Simulation summary

Au2 Bi3 In1 (P4/mmm); r²SCAN+D4 (remark: doubtful); density of states within about 0.2 eV of the Fermi level 0.427 states/eV per atom
As4 Ga3 In2 Sb1 (R3m); r²SCAN; theoretical band gap 0.0 eV
Ca3 Ga3 Ge2 Pd1 (P6̄2m), (0001) in-plane biaxial strain of +3%; PET-OMAD-S (machine-learned potential); energy relative to the unstrained cell 11.21 meV/atom; mean in-plane stress, positive in tension 2.695 GPa
Fe3 Pd3 Pt2 (P4̄m2), (001) in-plane biaxial strain of +4.5%; GGA-PBEsol; strain normal to the (001) plane -5.987 %
Mg6 Se1 Te5 (C2/m), uniaxial [010] strain of -1.2%; HSE; lattice constant a 7.187 Å; lattice constant b 12.27 Å; lattice constant c 7.179 Å; density 4.801 g/cm³; mean distance to the nearest neighbour 2.845 Å; shortest distance from Mg to its first shell of neighbours 2.790 Å
Co15 Fe1 Ni4 (P4/mmm); r²SCAN; density of states within about 0.4 eV of the Fermi level 0.866 states/eV per atom; spin polarisation near the Fermi level -69.01 %; largest spin moment on one atom 2.963 μB
ordered MoS₁.₅Te₀.₅, free-standing 2D crystal; evGW0@r²SCAN; theoretical band gap 2.3 eV
S2 Sc1 Sr1 (Imma), C2/m ordered phase; PET-OMat-S (machine-learned potential); bulk modulus 67 GPa
Pt3 Re1 S8 (C2/m); rev-vdW-DF2; volume 18 Å³ per atom
Hf1 S6 Sn1 Zr1 (P3m1), lattice fixed to that of ZrHfSnSe₆; r²SCAN+rVV10; mean distance to the nearest neighbour 2.596 Å; mean distance from the S site to its 3 nearest neighbours 2.596 Å
B3 In1 P2 Sb2 (Cmm2); GGA-PBEsol; density of states within about 0.2 eV of the Fermi level 0.424 states/eV per atom
AuCu2GaS4 (P1); r²SCAN; volume 19 Å³ per atom
Br1 I1 Sn1 (Pnma), (001) in-plane biaxial strain of +0.5%; rVV10; theoretical smallest direct gap 2.242 eV
In2B4PSb5 (P3m1), -0.75% biaxial strain in the (0001) plane; rev-vdW-DF2 (remark: doubtful); energy relative to the unstrained cell 1.247 meV/atom
Li1 O6 Pb2 Ti1 (R3); AM05; density of states within about 0.2 eV of the Fermi level 0.292 states/eV per atom
copper molybdate (CuMoO₄) (C2/c); HSE; theoretical band gap 2.6 eV
Hg3 Se3 Te4 Zn4 (R3m), (0001) in-plane biaxial strain of +2%; Stillinger-Weber (force field); volume 28 Å³ per atom
Co3 Ge1 Y3 (Cmcm); LDA; theoretical band gap 0.0 eV
Fe5 Ge1 V4 (P4/mmm); PET-OMat-S (machine-learned potential); shear modulus (Hill average) 55.59 GPa; Young's modulus (Hill average) 151.7 GPa; elastic constant C11 220.1 GPa; elastic constant C12 169.2 GPa; elastic constant C13 159.3 GPa; elastic constant C33 264.6 GPa
B2 F8 Pd1 (C2/m); PBEsol+DMFT; largest lasting moment of a d shell in the paramagnet 1.874 μB; largest instantaneous moment of a d shell 1.905 μB
B1 Hf2 Pt6 (Fm3̄m); GGA-PBEsol; density of states within about 0.2 eV of the Fermi level 1.004 states/eV per atom
ScHfAl4 (F-43m); AM05; reflectance at 589 nm 64.61 %; refractive index at 589 nm 3.813; extinction coefficient at 589 nm 4.465; refractive index at 193 nm 0.825; extinction coefficient at 193 nm 2.910
Ag1 Co1 Ni1 Rh1 (Cmm2); PBEsol+DMFT; theoretical band gap 0.0 eV
Co1 Fe2 Ge1 (P4/mmm); GGA-PBEsol; lowest optical phonon at the zone centre (negative if imaginary) 154.8 cm⁻¹